[RPBE on r²SCAN geometries] m-HfO2(-111) fluorinated to 18.3 F atoms/nm², one impact of a neutral 25 eV H atom, incident along the normal, aimed at a point 0.1 Å from the highest Hf atom, on a line that passes 0.54 Å from F 1.8 Å above the top and 0.10 Å from Hf at the top, slab at 0 K, at the moment of the greatest force on the projectile (remark: not checked against measurements; one trajectory, not a mean): potential energy V (zero for the slab at rest with the projectile far away) = 11.94 eV
[HSE06] β-gallia (C2/m), substitutional Sn impurity at the Ga site, on the 4i site with 6 O neighbours at a mean 2.00 Å (remark: this method missed its lab check): most positive thermodynamically stable charge state = 1 e, minimum stable charge q_min = 0.00 e
[ωB97X-D3(BJ)] the gas-phase oxidative addition Rh(MeCp) + Si2H6 → Rh(MeCp)(SiH3)2: cleaved Si-Si bond distance in the product = 2.92 Å, MBO(Si···Si) in the product, broken bond = 0.20, Rh-Si distance (shorter new bond in the product) = 2.31 Å, Rh-Si Mayer bond order (shorter new bond in the product) = 0.87, Rh-Si distance (longer new bond in the product) = 2.32 Å, Rh-Si Mayer bond order (longer new bond in the product) = 0.86
[r²SCAN+rVV10] InGaZnO4 (amorphous, 6.9 surface OH per nm²), Cl atom (bonded to Zn, and to Zn of the surface) of intact adsorbed ZnCl2, coverage 0.86 per nm² (remark: one small patch, and a learned potential made the glass; the surface is metastable, as it has a lower form; a bond of the surface opens): d(Cl–Zn) = 2.27 Å, interatomic distance of the Cl-Zn bond (adsorbate to substrate) = 2.38 Å, height along the surface normal, measured from the adsorbate-free slab's topmost heavy atom = 0.6 Å
[rev-vdW-DF2] reaction Ru(chd)(CO)3* → Ru(cyclo[CH2CHCHCHCHCH])(CO)3* + H* on Ru(0001) precovered with 7.5 H per nm², 1.59 nm² cell, chd: 1,3-cyclohexadiene: C-H bond length in the transition state (breaking bond) = 1.46 Å, TS imaginary mode frequency with a frozen slab (absolute value) = 855 cm⁻¹, Bader charge on the adsorbate in the transition state (net) = -0.96 e, E_ZPE(TS) − E_ZPE(IS) = -0.23 eV
[PBEsol on r²SCAN geometries] extra potassium atom in organosilicate glass (SiCOH) in which every Si bears one methyl group, Fermi level at mid-gap (remark: not checked against measurements; the glass is a bond-switching model): charge state with the lowest formation energy = 1 e
[r²SCAN+rVV10] amorphous SiO2 with 4.1 Si-CH3 per nm², band of the rock of CH3 bonded to Si (mixed with the motion of the slab's own bonds; the higher in wavenumber of 2 such; 11 modes per cell), 1.5 nm² cell (remark: one small patch, and a learned potential made the glass; less sure, as it couples to atoms that were held): portion of the band attributable to the stated motion = 68 %
[r²SCAN+rVV10] Ce-doped monoclinic Hf0.5Zr0.5O2 (P21/c) with 6.25% of cation sites substituted, clamped to the polar phase's (001) plane at +2% biaxial strain, in its own lowest orientation, one quasi-random Hf15Zr15Ce2O64 cell: mean Born effective charge on Ce atoms = 5.46 e, mean Born effective charge on Hf atoms = 5.22 e, mean Born effective charge on Zr atoms = 5.28 e, mean Born effective charge on O atoms = -2.63 e
[r2SCAN] niobium(IV) carbide (Fm-3m), solute Al atoms, rich limits set by the pure elements or spontaneous vacancies, ignoring other compounds (remark: this method missed its lab check; this route is in doubt): equilibrium activation energy Q for diffusion via Nb vacancies in the Nb-rich limit, measured from its lowest-energy site = 7.70 eV, Q (V_C mechanism, equilibrium, Nb-rich, from the most stable site) = 6.30 eV, Q (V_Nb mechanism, equilibrium, C-rich, from the most stable site) = 7.64 eV, equilibrium activation energy Q for diffusion via C vacancies in the C-rich limit, measured from its lowest-energy site = 6.49 eV
[r²SCAN+rVV10] Cl/Si(110), reaction AsH3(g) + Cl* → AsH2* + HCl(g) (exchange with a surface group; the two bonds swap partners) at a surface Si atom, 1.25 nm² cell (remark: includes the strain of a crowded layer): zero-point vibrational energy (ZPVE) correction to the barrier from the adsorbed state = 0.01 eV, vibrational zero-point contribution to the saddle-point energy relative to the reactants at infinite separation = 0.03 eV, ZPE correction to the pre-reaction adsorption energy = 0.02 eV, ΔZPVE from isolated reactants to isolated products = 0.00 eV
[ωB97X-D3(BJ)] intermediate of the gas-phase reaction HfCp2Cl2 + HOSiH2OSiH2OH → Hf(OSiH2OSiH2OH)CpCl2 + CpH, singlet, whose only reacting bonds are the old H-O and the new Hf-O and the new H-C; path: direct proton transfer from the second OH; second reactant: a molecular model of a pair of neighbouring silanols; surface modeled: silica: d(Hf–O) for the bond formed by the reaction = 2.35 Å, Mayer bond order for the hafnium–oxygen bond established in the course of the reaction = 0.32, d(H–C) for the bond formed by the reaction = 1.10 Å, Mayer bond order for the hydrogen–carbon bond established in the course of the reaction = 0.91, d(H–O) for the bond formed by the reaction = 3.52 Å, Mayer bond order for the hydrogen–oxygen bond established in the course of the reaction = 0.00
[HSE06 on r²SCAN geometries] amorphous In-Ga-Zn oxide (In:Ga:Zn = 1:2:1), Zn atom (neighbours O at 1.91, 1.91 and 1.92 Å; nearest metal Zn at 3.08 Å; 2.05 Å from the defect) at an O vacancy (charge +1; the missing O was bonded to 2 In, 1 Ga and 1 Zn; nearest metals Zn at 2.1 Å, In at 2.2 Å, In at 2.3 Å, Ga at 2.5 Å and In at 3.3 Å) (remark: a learned potential made the glass; this form is never the stable one in HSE06): s contribution to the local spin moment in the PAW sphere = 0.030 electrons, p contribution to the atom's net spin in its projector augmented-wave (PAW) sphere = 0.035 electrons, d-orbital spin population in the atom's PAW sphere = 0.009 electrons
[harmonic transition-state theory on optB88-vdW//rev-vdW-DF2] Si(CH3)(OH)* → CH3* + SiOH* on W(110) (remark: the same calculation in rev-vdW-DF2 missed its lab check on barriers): log10(k_1/s⁻¹), forward step, T = 200 °C = 6.5, log10(k_1/s⁻¹), forward step, T = 300 °C = 7.6, log10(k_1/s⁻¹), forward step, T = 400 °C = 8.4, base-10 logarithm of the per-site reverse rate constant in s⁻¹ at 300 °C and unit coverages = 3.1
[r2SCAN] indium at the coincidence-lattice interface between the (111) face of Cu and the (0001) face of Ru, one solute atom per 0.72 nm², matched at 13:12 surface cells, rotated by 16.1°, Ru strained by -2.7% and -2.7% (remark: this method missed its lab check; an idealized interface, with no sites tried inside the Ru; the conductor would break within itself first): Δ(2γ_int) per solute atom in the Rice-Wang model, solute on the Cu fracture surface (negative = embrittling) = -0.96 eV, change in work of separation per unit area (solute on the Cu fracture surface) = -0.21 J/m2
[r2SCAN] MgO (Fm-3m), Ni migration by the vacancy mechanism, path: the lowest for long-range travel, on Mg's site, paired with a vacancy of Mg, charge -2 (remark: a rival form or path lies close; the supercell may bias an open shell's anisotropy; not checked against measurements): dE_m/dε for in-plane biaxial strain, (001) plane (ε > 0 in tension, min. over orientations) = -148 meV/%, highest slope of migration energy vs. tensile biaxial strain in the (001) plane among hop orientations = -39 meV/%, lowest (signed) strain coefficient of the migration energy among orientations, under uniaxial tension along [110] = -140 meV/%, largest (most positive) strain coefficient of the migration energy among orientations, under uniaxial tension along [110] = -1 meV/%
[harmonic transition-state theory on RPBE//rev-vdW-DF2] the reaction Ti(CH3CH(CH2)CH3)Cl3* → TiCl3* + CH3CH(CH2)CH3* on Al-terminated γ-TiAl(110) (remark: may include the slab's own magnetism): base-10 logarithm of the per-site reverse rate constant in s⁻¹ at 300 °C and unit coverages = 7.0
[r²SCAN + Boltzmann transport with a constant relaxation time] LaAu2Si2 (I4/mmm), r2SCAN structure (remark: this method missed its lab check on Hall coefficients for a constant mean free path): ordinary Hall coefficient for B ∥ a and ω_cτ ≪ 1 at 295 K (R_H < 0 for electrons) = 2.83 ×10⁻¹⁰ m³/C, normal Hall coefficient at 295 K in a weak magnetic field parallel to c (negative for n-type conduction) = 0.500 ×10⁻¹⁰ m³/C, direction-averaged ordinary low-field Hall coefficient R_H at 295 K (negative for electrons) = 2.05 ×10⁻¹⁰ m³/C
[LDA] In-doped wurtzite GaN with In on 8.33% of cation sites, (0001) film at 0% biaxial strain, one quasi-random Ga44In4N48 cell (remark: not checked against measurements): electromechanical coupling factor kt² = 1.9 %
[PBE0-D3(BJ)//ωB97X-D3(BJ)] loss of one Se atom from Se(CF3) to give CF3 in the gas phase (remark: not checked against measurements): BDE at 0 K = 2.59 eV
[transition-state theory on rev-vdW-DF2//r²SCAN+rVV10] clean TiN(100), HfCl4 adsorbed on a full inhibitor layer of 3-hexyne (bound by hexyne → C6H9* + ½ H2; 2.8 per nm²), less one molecule per cell,, 1.78 nm² cell (remark: not checked against measurements; its electronic state is in doubt; with estimated vibrations): Arrhenius activation energy of molecular desorption at 250 °C = 1.56 eV, log10 of the molecular desorption rate constant in s⁻¹ at 150 °C = -0.6, log10 of the molecular desorption rate constant in s⁻¹ at 250 °C = 2.9, log10 of the molecular desorption rate constant in s⁻¹ at 350 °C = 5.3
[LAK ΔSCF on r²SCAN geometries] amorphous In-Ga-Zn oxide (In:Ga:Zn = 1:1:4), O atom (neighbours Ga at 1.83 Å (which has 4 O), Zn at 1.92 Å (4 O), Zn at 1.98 Å (4 O)), defect-free, quenched sample 2 (remark: not checked against measurements; a learned potential made the glass): E_B(O 1s) − ⟨E_B(O 1s, defect-free film)⟩ = -0.06 eV
[r²SCAN+rVV10//rev-vdW-DF2] SiBr2I(ads) → SiBr2(ads) + I(ads) on Si-terminated tetragonal MoSi2(112) (remark: the same calculation in rev-vdW-DF2 missed its lab check; the saddle is mainly another motion than the bond's breaking): activation energy from the adsorbed reactant = 0.11 eV
[HSE06-D3(BJ)//r²SCAN+rVV10] clean InP(110), reaction Mg(C5H5)2(g) → MgC5H5* + C5H5* (dissociative adsorption; MgC5H5 goes to the P atom and C5H5 to the In atom) at two bonded surface atoms (bare In and bare P), 1.47 nm² cell (remark: r2SCAN+rVV10 missed its lab check on barriers; a higher saddle may lie on the way; the saddle covers only part of the step; the saddle may be that of another motion): energy barrier measured from the adsorbed state = 1.03 eV, energy of the transition state above the separated reactants = -0.44 eV, reverse barrier (from the adsorbed state) = 0.88 eV, energetic span of the reaction path (largest rise from any state to a later one) = 1.03 eV
[HSE06 on r²SCAN geometries] amorphous 2:1:1 indium-gallium-zinc oxide, O atom (neighbours Ga at 1.87 Å (which has 4 O), Ga at 1.88 Å (4 O), In at 2.12 Å (4 O); 2.82 Å from the defect) at an O vacancy (charge +1; the missing O was bonded to 1 In, 1 Ga and 1 Zn; nearest metals Ga at 1.7 Å, In at 1.9 Å, Zn at 2.0 Å, Ga at 3.2 Å and Zn at 3.5 Å) (remark: a learned potential made the glass; this form is never the stable one in HSE06): s contribution to the local spin moment in the PAW sphere = 0.006 electrons, p contribution to the atom's net spin in its projector augmented-wave (PAW) sphere = 0.045 electrons
[ωB97M-V/SMD//B3LYP-D4] fourth transition state in the aqueous cleavage of the Si-N bond of Si(NH2)2F-N(SiH3)2 (a cluster model of silicon nitride) by H3PO4, 3 further explicit waters, etchant at 1 mol/L, associative path; at this point: H transfer: Wiberg bond order between the central Si and the leaving N = 0.63, central Si atomic charge (IAO) = 1.79 e, charge of the departing N atom in the intrinsic atomic orbital basis = -1.32 e
[RPBE//rev-vdW-DF2] surface-bound NH2 layer on (010)-oriented ScSi with scandium–silicon termination (unit cell with c < a < b), 1.16 nm² cell (remark: not checked against measurements; the surface itself rearranges; lies above a mixture of thinner and denser layers in rev-vdW-DF2): mean formation energy per adsorbate at 11.2 per nm², against NH3(g) and H2(g) = -0.23 eV
[PBEsol (partly with r²SCAN force constants) + T-matrix and Boltzmann transport] 4H-carborundum (P63mc), V_Si, 4H polytype, quasi-cubic (k) Si site, charge +2, no free-carrier scattering, 1e20 defects/cm³, averaged over directions (remark: the same calculation in r2SCAN missed its lab check on dopants that give free carriers; the defect's scattering is probably a little low; the change in the bonds probably reaches beyond the atoms calculated; rough, as its electronic state depends on the k-points; a lower structure may have been missed; this charge state may not be the stable one; sensitive to a small gap between the defect's levels): lattice contribution to thermal conductivity at 300 K including boundary scattering with L_b = 20 nm = 20.1 W m-1 K-1, lattice contribution to thermal conductivity at 300 K including boundary scattering with L_b = 100 nm = 36.5 W m-1 K-1, lattice contribution to thermal conductivity at 300 K including boundary scattering with L_b = 1000 nm = 61.0 W m-1 K-1
[a collision-limit estimate on r²SCAN-D4//PBE0-D3(BJ) with Lindemann falloff] gas-phase reaction Al(CH3CH(CH2)CH3)2(CH3) → Al(CH3CH(CH2)CH3)(CH3) + CH3CH(CH2)CH3 (remark: not checked against measurements): log k upper limit (base 10, k in s⁻¹) at 300 °C and 100 Pa N2 = -7.0
[r²SCAN ΔSCF] aluminium nitride, defect pair of a substitutional Ge impurity at the Al site and H in an interstitial position, charge 0, atom: N with 3 Al at 1.87 to 1.95 Å and 1 Ge at 1.90 Å, 1.9 Å from the defect (remark: such values missed their lab check): N 1s binding energy shift with respect to the pristine bulk = 0.20 eV, initial-state term of ΔE_B(N 1s) (defective minus perfect crystal) = 0.42 eV, screening contribution to the N 1s binding-energy shift with respect to the pristine crystal = -0.22 eV
[B2GP-PLYP-D3(BJ)//ωB97X-D3(BJ)] gas-phase dissociation AlCl(OtBu) → AlCl + OtBu (remark: not checked against measurements): BDE at 0 K = 3.01 eV
[r²SCAN+rVV10 with HSE06 band edges] 1T-hafnium disulphide (P-3m1), Cu in an interstitial position (remark: a lower state may be missing): most positive thermodynamically stable charge state = 1 e, minimum stable charge q_min = 0.00 e
[harmonic transition-state theory on RPBE//rev-vdW-DF2] elementary step CH3CHCH* + * → CH3CCH* + H* on CoSi2(111) with Si termination: log10(k_1/s⁻¹), forward step, T = 200 °C = 3.6, log10(k_1/s⁻¹), forward step, T = 300 °C = 5.3, log10(k_1/s⁻¹), forward step, T = 400 °C = 6.5, base-10 logarithm of the per-site reverse rate constant in s⁻¹ at 300 °C and unit coverages = 4.4